r2SCAN+rVV10 predicts that Cs2CeCu2Se4 in C2/m has an electron mass (along b) of 7.3 m_e.